Computed values

When Lu4InGaN6 (space group P2/m) is calculated with PBEsol, the formation energy is -1.23 eV per atom.